First-principles data

| Crystal | System | Method | Remark | Result |
|---|---|---|---|---|
| amorphous HfO2 with 6.7 OH/nm² | tetrakis(dimethylamido)hafnium adsorbed on a full inhibitor layer of benzenethiol (bound by PhSH + OH* → C6H5S* + H2O; 4.2 per nm²), lateral cell area 1.19 nm², under 10 Pa of gas | transition-state theory on rev-vdW-DF2//r2SCAN+rVV10 | not checked against measurements; one patch of a glass that a learned potential made; with estimated vibrations | log10 of the equilibrium fractional coverage by the intact molecule at 250 °C, ignoring reactions -9.5 |
| m-ZrO2(-111) hydroxylated with 4.5 bridging OH nm⁻² | bis(ethylcyclopentadienyl)ruthenium adsorbed on a full inhibitor layer of acetic acid (bound by AcOH + OH* → C2H3O2* + H2O; 4.5 per nm²), less one molecule per cell,, lateral cell area 1.33 nm², under 10 Pa of gas | transition-state theory on HSE06-D3(BJ)//r2SCAN+rVV10 | not checked against measurements; with estimated vibrations | log10 of the equilibrium fractional coverage by the intact molecule at 250 °C, ignoring reactions -3.2 |
| methylated amorphous SiO2 with 2.8 × 10¹⁴ Si-CH3/cm² and 1.4 × 10¹⁴ OH/cm² (SiOCH model) | hexamethyldisilazane adsorbed, lateral cell area 1.45 nm², under 10 Pa of gas | transition-state theory on HSE06-D3(BJ)//r2SCAN+rVV10 | not checked against measurements; one patch of a glass that a learned potential made; the slab may have a lower form | log10 of the equilibrium fractional coverage by the intact molecule at 250 °C, ignoring reactions -4.5 |
| bare (100) face of TiN | (benzene)(1,3-cyclohexadiene)ruthenium adsorbed on a full inhibitor layer of acetylacetone (enol) (bound by Hacac → C5H7O2* + ½ H2; 3.4 per nm²), lateral cell area 1.78 nm², under 10 Pa of gas | transition-state theory on r2SCAN+rVV10 | not checked against measurements; its electronic state is in doubt; with estimated vibrations | log10 of the equilibrium fractional coverage by the intact molecule at 250 °C, ignoring reactions -8.9 |
| clean W(110) surface | bis(tert-butylimido)bis(dimethylamido)molybdenum adsorbed on a full inhibitor layer of acetylacetone (enol) (bound by Hacac → C5H7O2* + ½ H2; 2.7 per nm²), less one molecule per cell,, lateral cell area 1.48 nm², under 10 Pa of gas | transition-state theory on rev-vdW-DF2//r2SCAN+rVV10 | not checked against measurements; the inhibitors move aside, over an unknown barrier; with estimated vibrations | log10 of the equilibrium fractional coverage by the intact molecule at 250 °C, ignoring reactions -16.8 |
| clean Mo(110) surface | MoO2Cl2 adsorbed on a full inhibitor layer of benzenethiol (bound by PhSH → C6H5* + S* + ½ H2; 2.0 per nm²), less one molecule per cell,, lateral cell area 1.54 nm², under 10 Pa of gas | transition-state theory on optB88-vdW//r2SCAN+rVV10 | not checked against measurements; with estimated vibrations | log10 of the equilibrium fractional coverage by the intact molecule at 400 °C, ignoring reactions 0.0 |
| amorphous Al2O3 with 7.2 OH/nm² | GeH4 adsorbed, lateral cell area 1.11 nm², under 10 Pa of gas | transition-state theory on rev-vdW-DF2//r2SCAN+rVV10 | not checked against measurements; includes a surface proton's move; one patch of a glass that a learned potential made; the slab has a lower form | log10 of the equilibrium fractional coverage by the intact molecule at 250 °C, ignoring reactions -8.1 |
| clean Ru(0001) surface | tricarbonyl(2,3-dimethylbutadiene)ruthenium adsorbed, lateral cell area 1.01 nm², under 10 Pa of gas | transition-state theory on r2SCAN+rVV10 | - | log10 of the equilibrium fractional coverage by the intact molecule at 250 °C, ignoring reactions 0.0 |
| AlN(0001) with three NH2 and one NH3 per four surface Al atoms | MoF6 adsorbed, lateral cell area 1.00 nm², under 10 Pa of gas | transition-state theory on r2SCAN+rVV10 | not checked against measurements; includes a surface proton's move; the polar slab has an unscreened field | log10 of the equilibrium fractional coverage by the intact molecule at 250 °C, ignoring reactions -1.4 |
| clean Cu(111) surface | methoxo(methyl)bis(methylcyclopentadienyl)hafnium adsorbed on a full inhibitor layer of 3-hexyne (bound by hexyne → C6H9* + ½ H2; 2.7 per nm²), less one molecule per cell,, lateral cell area 1.48 nm², under 10 Pa of gas | transition-state theory on optB88-vdW//r2SCAN+rVV10 | not checked against measurements; with estimated vibrations | log10 of the equilibrium fractional coverage by the intact molecule at 250 °C, ignoring reactions -4.5 |
| a-Si3N4 with 4.3 NH2/nm² and 4.3 NH/nm² | bis(cyclopentadienyl)dihydridomolybdenum adsorbed, lateral cell area 1.16 nm², under 10 Pa of gas | transition-state theory on HSE06-D3(BJ)//r2SCAN+rVV10 | not checked against measurements; one patch of a glass that a learned potential made; the slab has a lower form | log10 of the equilibrium fractional coverage by the intact molecule at 250 °C, ignoring reactions -4.6 |
| disordered RuO2 layer on Ru(0001), with 3.8 OH per nm² (a model of ruthenium's native oxide) | tetrakis(dimethylamido)hafnium adsorbed on a full inhibitor layer of aniline (bound by aniline + OH* → C6H6N* + H2O; 3.8 per nm²), less one molecule per cell,, 1.57 nm² cell, gas at 10 Pa | transition-state theory on r2SCAN+rVV10 | not checked against measurements; one patch of a glass that a learned potential made; with estimated vibrations | log10 of the equilibrium fractional coverage by the intact molecule at 250 °C, ignoring reactions -6.3 |